Calculated properties

At the DFT-LDA level, BiF2N2V [Cmmm, orthorhombic] shows a magnetization M of 0.16 Bohr magnetons per atom.
At the DFT (PBEsol) level, Ni4Pd [C2/m, monoclinic] shows a magnetization M of 0.57 Bohr magnetons per atom.
At the DFT (r2SCAN) level, a (100)-oriented surface of As2CuGd [P4/nmm, tetragonal] (7.9-Å-thick slab) shows a magnetization M of 1.76 Bohr magnetons per atom.
According to r2SCAN+rVV10, the (010) surface of FeCoB2 [Amm2] (5.7 Å film) has a magnetization M of 0.71 Bohr magnetons per atom.